Calculated properties

| compound | system | functional | remark | result |
|---|---|---|---|---|
| amorphous SiO₂ with 4.1 OH groups/nm² | surface O atom (bonded to Si, and to Si of the adsorbate; 0.4 Å below the adsorbate-free surface's top heavy atom) beside the adsorbed product of the step O-H* + SiMe3Cl → O-SiMe2Cl* + CH4, coverage 0.69 per nm² | PBEsol ΔSCF on r2SCAN+rVV10 geometries | its lab check passed, but had no case like this; one small patch, and a learned potential made the glass; the surface is metastable, as it has a lower form; the product may have lower forms | O 1s BE (vs. E_vac of the adsorbate-free surface, one-point calibration to experiment) 538.06 eV; XPS chemical shift of O 1s from the substrate component -0.10 eV |
| clean m-HfO₂(1̄11) | surface O atom (bonded to 2 Hf, and to Zn of the adsorbate; level with the adsorbate-free surface's top heavy atom) beside intact adsorbed ZnEt2, coverage 0.76 per nm² | r2SCAN ΔSCF on r2SCAN+rVV10 geometries | its lab check passed, but had no case like this | O 1s BE (vs. E_vac of the adsorbate-free surface, one-point calibration to experiment) 534.61 eV; XPS chemical shift of O 1s from the substrate component -0.87 eV; initial-state contribution to the O 1s core-level shift relative to the substrate peak -0.93 eV; final-state (screening) contribution to the O 1s binding energy shift from the substrate line 0.06 eV |
| orthorhombic Hf0.5Zr0.5O2 between TiN(111) electrodes with 5.6 more O per nm² | O atom (bonded to 3 Ti at 2.10 to 2.40 Å and 2 Zr at 2.17 to 2.32 Å; 2.9 Å from the defect's centre; 1.5 Å outside the electrode's outer plane that the polarization points away from) at F on O's site (1.3 Å outside the electrode's outer plane that the polarization points away from) in a stack | LAK ΔSCF on r2SCAN geometries | atoms' shifts narrowly missed their lab check; one small model of the interface; the oxide has a head-to-head domain wall; the oxide's binding energies are probably too high | O 1s core-level binding energy referenced to EF and calibrated against one experimental peak 531.43 eV |
| amorphous Al₂O₃ with 7.2 OH groups/nm² | surface O atom (bonded to H and Al, and to B of the adsorbate; 0.2 Å below the adsorbate-free surface's top heavy atom) beside intact adsorbed BF3, coverage 0.90 per nm² | r2SCAN ΔSCF on r2SCAN+rVV10 geometries | its lab check passed, but had no case like this; one small patch, and a learned potential made the glass; the surface is metastable, as it has a lower form; a bond of the surface opens | O 1s BE (vs. E_vac of the adsorbate-free surface, one-point calibration to experiment) 539.04 eV; XPS chemical shift of O 1s from the substrate component 3.01 eV; initial-state contribution to the O 1s core-level shift relative to the substrate peak 1.73 eV; final-state (screening) contribution to the O 1s binding energy shift from the substrate line 1.28 eV |
| bare (0001)-oriented ruthenium surface | O atom (bonded to Ru, and to 3 Ru of the surface) of intact adsorbed RuO4, coverage 0.99 per nm² | r2SCAN ΔSCF on r2SCAN+rVV10 geometries | its lab check passed, but had no case like this; partly dissociated, with a bond stretched by over 18%; at best metastable, as a reacted form is lower | O 1s core-level binding energy relative to EF (calibrated against one experimental peak) 530.39 eV |
| amorphous InGaZnO₄ with 6.9 OH groups/nm² | surface O atom (bonded to Zn and 2 Ga, and to Zn of the adsorbate; 0.6 Å below the adsorbate-free surface's top heavy atom) beside the adsorbed product of the step O-H* + ZnEt2 → O-ZnEt* + C2H6, coverage 0.86 per nm² | r2SCAN ΔSCF on r2SCAN+rVV10 geometries | its lab check passed, but had no case like this; one small patch, and a learned potential made the glass; the surface is metastable, as it has a lower form; the product may have lower forms | O 1s BE (vs. E_vac of the adsorbate-free surface, one-point calibration to experiment) 535.36 eV; XPS chemical shift of O 1s from the substrate component 0.81 eV; initial-state contribution to the O 1s core-level shift relative to the substrate peak 0.47 eV; final-state (screening) contribution to the O 1s binding energy shift from the substrate line 0.34 eV |
| bare (111)-oriented rhodium surface | O atom (bonded to C, and to Rh of the surface; accepting an H bond from O) of intact adsorbed hexafluoroacetylacetone (enol), coverage 1.01 per nm² | r2SCAN ΔSCF on r2SCAN+rVV10 geometries | its lab check passed, but had no case like this | O 1s core-level binding energy relative to EF (calibrated against one experimental peak) 530.37 eV |
| W(110)/amorphous Al₂O₃/W(110) stack | O atom (bonded to 1 Al at 1.77 Å and 1 W at 1.89 Å with an angle of 150°; 2.3 Å into the amorphous Al2O3 from the electrode's outer plane) in a stack | r2SCAN ΔSCF | atoms' shifts narrowly missed their lab check; one small model of the interface; the stack has a lower, rebuilt form; the oxide's binding energies are probably too high | O 1s core-level binding energy referenced to EF and calibrated against one experimental peak 530.64 eV |
| Mo(110)/amorphous Al₂O₃/Mo(110) stack | O atom (bonded to 2 Al at 1.70 to 1.80 Å and 1 Mo at 2.37 Å; 2.4 Å into the amorphous Al2O3 from the electrode's outer plane) in a stack | r2SCAN ΔSCF | atoms' shifts narrowly missed their lab check; one small model of the interface; the stack has a lower, rebuilt form; the oxide's binding energies are probably too high | O 1s core-level binding energy referenced to EF and calibrated against one experimental peak 530.72 eV |
| clean m-ZrO₂(1̄11) | O atom (bonded to H and C, and to Zr of the surface; donating an H bond to O) of intact adsorbed hexafluoroacetylacetone (enol), coverage 0.75 per nm² | PBEsol ΔSCF on r2SCAN+rVV10 geometries | its lab check passed, but had no case like this; at best metastable, as a reacted form is lower | O 1s BE (vs. E_vac of the adsorbate-free surface, one-point calibration to experiment) 538.36 eV; XPS chemical shift of O 1s from the substrate component 3.02 eV |